DFT results

Compound & Space group & Case & Functional & Remark & Result \\
\hline
a-InGaZnO4 (low density, 4.75 g/cc) & - & O atom (bonded to 1 In, 1 Ga and 1 Zn; 2.98 Å from the defect) at an O vacancy (charge +2; the missing O was bonded to 2 In and 1 Ga; nearest metals Ga at 2.1 Å, In at 2.3 Å, In at 3.2 Å, In at 3.2 Å and Zn at 4.0 Å) & r2SCAN meta-GGA & such values missed their lab check; a learned potential made the glass; includes a lasting rearrangement of the glass & NQCC C_Q for ¹⁷O 5.75 MHz; EFG tensor asymmetry 0.32 \\
Ge(001)-(2×1), bare except at the reaction site & - & reaction GaCH3* → Ga* + CH3* (decomposition of an adsorbed fragment; the group's CH3 moves to a surface Ge atom that is two bonds from its site) bridging the two atoms of one dimer (Ge and Ge), 2.56 nm² cell & r2SCAN+rVV10 & the surface rearranged as it relaxed & ZPVE correction to the barrier height, referenced to the path's starting point -0.04 eV \\
RuF5* → RuF4* + F* on Ru(0001) already carrying 11.8 × 10¹⁴ Si adatoms/cm² & - & 1.02 nm² cell & rev-vdW-DF2 & this method missed its lab check on clean surfaces' barriers; the layer has a lower arrangement that the search missed; an earlier saddle may be higher; a reactant or product has no intact minimum; further bonds break past the saddle; it binds differently on the clean surface & change in transition-state energy from the clean surface, with both energies relative to the gas -0.44 eV \\
monoclinic HfO2 & #14 & Nb-H pair (Nb_Hf–H_i), in its lowest form at each charge & DD-r2SCAN & not checked against measurements & defect relaxation volume for q = 0 -1.8 Å³; biaxial strain coefficient of the formation energy, (001) plane, tensile strain positive, charge state q = 0 -22 meV/%; strain derivative of the defect formation energy under uniaxial tension along [100], charge state 0 6 meV/% \\
amorphous In-Ga-Zn oxide (In:Ga:Zn = 5:1:6) & - & O atom (bonded to 3 In; to 2 In and 1 Zn without the defect; 3.91 Å from the defect) at interstitial H (charge +1; as a hydroxyl; nearest metals Zn at 2.4 Å, Zn at 2.4 Å, In at 2.6 Å, Ga at 2.7 Å and In at 2.9 Å) & r2SCAN meta-GGA & not checked against measurements; a learned potential made the glass; without the cell's charged background, about 0.2 eV higher per unit of positive charge; with the core hole its sign may differ & initial-state O 1s core-level binding energy shift relative to the O average in the defect-free film -0.05 eV; initial-state ΔBE(O 1s) vs. the same atom without the defect 0.29 eV \\
NiSi & #62 & Sn randomly substituted for Si, 12.0 per 100 lattice sites, or 24% of the Si sites & r2SCAN on PBEsol geometries & - & estimated relative weight of Ni states in the Fermi-level PDOS 77 %; estimated relative weight of Si states in the Fermi-level PDOS 14 %; estimated relative weight of Sn states in the Fermi-level PDOS 9 % \\
BAs & #216 & in uniaxial strain normal to (111), lateral lattice held & r2SCAN meta-GGA & on a k-mesh that may miss the band edges & theoretical Eg at 0% strain in tension 1.37 eV; theoretical Eg at 1.2% strain in tension 1.34 eV; theoretical Eg at 3% strain in tension 1.30 eV; theoretical Eg at 6% strain in tension 1.22 eV; theoretical Eg at 9% strain in tension 1.14 eV; theoretical Eg at 12% strain in tension 1.01 eV \\
N vacancy with added O near the HfO2/GaN(0001) interface & - & 1.5 Å into the GaN from interface 1, the Ga face, (0001), of GaN against HfO2 & HISS & one site in one model; a metastable level in HSE06; its depth differs with its charge; the same calculation in HSE06 missed its lab check & 0/-1 trap level above the GaN valence band edge 3.30 eV \\
clean Rh(111) surface & - & C atom (bonded to N and 3 C) of intact adsorbed tBuNH2, coverage 1.01 per nm² & RPBE ΔSCF on r2SCAN+rVV10 geometries & its lab check passed, but had no case like this; the hole is probably overscreened in this small cell & C 1s core-level binding energy relative to EF (calibrated against one experimental peak) 286.29 eV \\
reaction Co(iPr-amd)2* → Co(iPr-amd)* + iPr-amd* on Si-terminated CoSi2(111) precovered with 6.1 Co per nm² & - & 1.49 nm² cell, iPr-amd: N,N'-diisopropylacetamidinate & r2SCAN+rVV10//rev-vdW-DF2 & the same calculation in rev-vdW-DF2 missed its lab check on clean surfaces' barriers; the clean surface was searched harder than the layer; DFT didn't follow the whole path; may be bound too weakly, as this method favours another spin; it binds differently on the clean surface; the top lies below the separated reactants or products & change in transition-state energy from the clean surface, with both energies relative to the gas -1.34 eV \\
Si(100)-(2×1), with one F on each dimer atom & - & one impact of a neutral 25 eV Ne atom, incident along the normal, aimed at a point 0.1 Å from the highest Si atom, on a line that passes 0.59 Å from F 1.5 Å above the top and 0.10 Å from Si at the top, slab at 0 K, at the moment of the greatest force on the projectile & r2SCAN+rVV10 on r2SCAN geometries & not checked against measurements; one trajectory, not a mean & potential energy with respect to the substrate at rest and the projectile at infinite separation 10.37 eV \\
Al2Pt & #225 & Mg diffusion by exchange with a vacancy, on Al's site, paired with a vacancy of Al & r2SCAN meta-GGA & - & Bader charge on Mg in the most stable configuration 1.58 e; Mg magnetic moment in the lowest-energy configuration 0 μ_B; defect relaxation volume in the ground state -0.6 Å³; minimum Mg-Pt distance in the ground state 2.62 Å; minimum Mg-Al distance in the ground state 2.98 Å \\
α-cristobalite SiO2(101) with 4.9 single Si-OH groups per nm² & - & etch step (*O)3Si(OH) + HF(g) + NH3(g) → (*O)2SiF(OH) + *OH + NH3(g) (HF breaking the Si-O back bond, with NH3 as the proton's relay), 1.63 nm² cell & r2SCAN+rVV10 & this method missed its lab check on barriers; a barrierless path may exist; a higher saddle may lie on the way; other bonds change too; the saddle covers only a later part of the step & energy barrier from the adsorbed state 1.15 eV \\
ZrO2(-111) (monoclinic, hydroxylated, bridging OH at 4.5 nm⁻²) & - & C atom (bonded to 3 H and N; one of 8 alike) of intact adsorbed Ti(NMe2)4, coverage 0.75 per nm² & r2SCAN ΔSCF on r2SCAN+rVV10 geometries & its lab check passed, but had no case like this; a bond of the surface opens & EB(C 1s) (adsorbate-free surface E_vac = 0, calibrated to one experimental line) 289.99 eV \\
GaAs(110) slab, initially bare, with F surface coverage of 22.2 atoms per square nanometre & - & removal of one surface atom as GaF(g), 1.35 nm² cell & RPBE//r2SCAN+rVV10 & not checked against measurements; a rebuilt layer, which a real surface needn't reach; an upper bound & lowest removal energy found among the sites, with any ligands supplied by the surface 0.79 eV \\
otherwise clean AlN(10-10) & - & reaction Ga(C2H5)3(g) + NH2* → NH(Ga(C2H5)2)* + C2H6(g) (exchange with a surface group; the two bonds swap partners) at a surface Al atom, a neighbouring N bears H, 1.23 nm² cell & r2SCAN+rVV10 & crowded by its periodic images & R(Ga-N) in the transition-state geometry, new bond 1.97 Å; R(C-H) in the transition-state geometry, new bond 1.42 Å; TS bond length of the Ga–C bond that is cleaved 2.28 Å; TS bond length of the N–H bond that is cleaved 1.36 Å; lower bound on ν_imag at the transition state 1471 cm⁻¹ \\
AlAs & - & vacancy-H pair (V_Al–H_i), charge -2, C3v symmetry, local vibrational mode: the highest of 2, mainly a stretch of As-H & r2SCAN meta-GGA & - & mode kinetic energy fraction on the defect H 0.99; vibration angle of the defect's H atom from a ⟨111⟩ direction 0 deg \\
α-Al2O3 & - & In substitutional on Al (InAl), net spin 0 μB at charge 0 and 1 μB at charge -1 & DD-r2SCAN & one charge is never the lowest (negative U); from an extrapolated curve; such barriers missed their lab check, and real ones can be far lower & classical barrier to electron trapping by the defect in charge state 0, from configuration-coordinate curves 0.01 eV; Marcus activation energy for electron capture by the defect in charge state 0 0.01 eV \\
amorphous oxide with a metal composition of In:Ga:Zn = 2:1:3 & - & O atom (neighbours Ga at 1.82 Å (which has 4 O), Zn at 1.90 Å (4 O), In at 2.21 Å (6 O), In at 2.63 Å (6 O)), defect-free, quenched sample 3 & HSE06 ΔSCF on r2SCAN geometries & not checked against measurements; a learned potential made the glass & ΔEB(O 1s) with respect to the pristine-film O average 0.25 eV \\
HfO2:Sr (Pca2₁, 6.25% cation-site substitution, 3.12% of O sites vacant for charge balance) & - & clamped to the polar phase's (111) plane at 0% biaxial strain, in its own lowest orientation, one quasi-random Hf30Sr2O62 cell & HSE06 on r2SCAN+rVV10 geometries & not checked against measurements & HOMO energy relative to the polar Pca2_1 film, anion-aligned 0.00 eV; E_CBM − E_CBM(polar Pca21 film), aligned at the anions 0.00 eV \\
parallel-stacked MgCl2 (top)/HfS2 (bottom) bilayer in the AbC BcA configuration & - & sites lettered from the bottom, anions in capitals, strained to a common lattice & optB86b-vdW & not checked against measurements & total energy relative to the AbC AbC-stacked bilayer 8.64 meV per unit cell; interlayer gap Δz between the interfacial atomic planes 3.126 Å; electrostatic potential difference (vacuum above minus vacuum below) 62.6 mV; frequency of the shearing vibration between rigid layers 15.2 cm⁻¹; rigid-layer compressional mode frequency 38.1 cm⁻¹ \\
amorphous In-Ga-Zn oxide (In:Ga:Zn = 1:3:6) & - & In atom (bonded to 6 O at 2.07 to 2.36 Å), defect-free, quenched sample 7 & r2SCAN meta-GGA & such values missed their lab check, which had only other elements; a learned potential made the glass; the sign means little, as η is near 1 & ¹¹⁵In NMR quadrupolar coupling parameter C_Q 236 MHz; EFG tensor asymmetry 0.99 \\
the reaction SiH4* → SiH3* + H* on Ir(211) precovered with 14.6 F per nm² & - & 1.09 nm² cell & harmonic transition-state theory on r2SCAN+rVV10//rev-vdW-DF2 & the same calculation in rev-vdW-DF2 missed its lab check on clean surfaces' barriers; the layer has a lower arrangement that the search missed; counts from the reactant's rearranged layer; the top may be too high, as its layer is in a higher form than the reactant's; the barrier may be too low, as DFT didn't follow the whole path; any barrier to entering the layer is left out & log10 of the unblocked reaction probability per gas-surface encounter at 300 °C (no blocking by the layer) 0.0 \\
anosovite-type Ta3N5 & - & Ca substitutional on Ta (CaTa), on the 4c site with 6 N neighbours at a mean 2.08 Å, with chemical potentials relative to the elements of -2.25 eV for Ca and -1.68 eV for Ta & r2SCAN with HSE06 band edges & a lower state may be missing; not checked against measurements & E_form at the VBM (q = -3) 7.55 eV; formation energy with the Fermi level at midgap 4.14 eV \\
oxidative addition reaction Ir(CH2CHCH2)(CO)2 + CH3CH2I → Ir(CH2CHCH2)(C2H5)I(CO)2 in the gas phase & - & - & ωB97M-V//ωB97X-D3(BJ) & - & Eckart transmission coefficient for the highest-energy transition state at 100 °C 1.2; Eckart transmission coefficient for the highest-energy transition state at 200 °C 1.1; Eckart transmission coefficient for the highest-energy transition state at 300 °C 1.1; Eckart transmission coefficient for the highest-energy transition state at 400 °C 1 \\
amorphous Ga-Zn oxide (Ga:Zn = 2:1) & - & O atom (bonded to 2 Ga and 1 Zn; 3.88 Å from the defect) at an O vacancy (charge 0; the missing O was bonded to 2 Ga and 1 Zn; nearest metals Ga at 1.4 Å, Ga at 1.5 Å, Zn at 2.1 Å, Zn at 3.1 Å and Ga at 3.1 Å) & r2SCAN meta-GGA & such values missed their lab check; a learned potential made the glass & NQCC C_Q for ¹⁷O 4.91 MHz; EFG tensor asymmetry 0.65 \\
beta-Si3N4 & #176 & Cd substitutional on Si (CdSi), charge -2, no free-carrier scattering, averaged over directions & PBEsol (partly with r2SCAN force constants) + T-matrix and Boltzmann transport & the same calculation in r2SCAN missed its lab check on dopants that give free carriers; the defect's scattering is probably a little low; rough, as it's largely extrapolated to long waves; this method makes the pure crystal's conductivity far too high & phonon heat conductivity for 1 × 10²¹ defects per cubic centimeter at 300 K 14.2 W/(m K) \\
amorphous ternary oxide containing indium and gallium in a mole ratio of 1 to 5 & - & O atom (bonded to 2 In and 1 Ga; 3.84 Å from the defect) at interstitial H (charge -1; as H on metal; nearest metals Ga at 1.5 Å, Ga at 2.2 Å, Ga at 2.6 Å, Ga at 3.2 Å and Ga at 3.3 Å) & r2SCAN meta-GGA & such values missed their lab check; a learned potential made the glass; usually not the lowest form at this charge & NQCC C_Q for ¹⁷O -3.04 MHz; EFG tensor asymmetry 0.84 \\
low-density a-SiO2 with one extra La atom & - & Fermi level at mid-gap & HSE06 on r2SCAN geometries & not checked against measurements; the glass is a bond-switching model; a higher charge may be more stable & q of the most stable charge state 1 e \\
CO/GaSb(110) adsorption system with a bare substrate & - & coverage 0.63 per nm², intact & RPBE-D3//r2SCAN+rVV10 & the same calculation in r2SCAN+rVV10 missed its lab check & adsorption energy (negative if bound) -0.31 eV \\
reaction of RuH2F3 with H2 to form RuH3F2 and HF in the gas phase & - & - & ωB97X-D3(BJ) & a species has a lower, rearranged form; a species is a high-lying doublet, not what would really form & reaction entropy ΔSr (298 K, 1 bar) 27.6 J/(mol K); ΔZPE of reaction 7.2 kJ mol⁻¹ \\
W & #229 & Mg randomly substituted for W, 3.0 per 100 lattice sites & DFT (PBEsol) & - & RMS atomic displacement from lattice sites 0.02 Å; greatest principal strain in any simulation cell with respect to the perfect crystal of equal volume, uncertain by ≤2 points 0.1 % \\